SiSn (space group I-4m2), at 1.5 GPa by PBEsol => volume change -1.878 %